hybrid DFT (HSE06) gives the rock-salt CeSb (110) surface (11.1 Å thick film) a magnetization M of 0.51 Bohr magnetons per atom. MACE-MPA-0 (machine-learned potential) predicts that the (100) surface of Hf3NbCN2 (space group I4mm) (9.0 Å film) has a surface energy per unit area of 1.69 J m⁻².